{"formula": "trigonal ZrSi₃Ge₄", "sg": "P3m1", "xc": "SCAN", "cell volume per atom [Å^3/atom]": 23.1}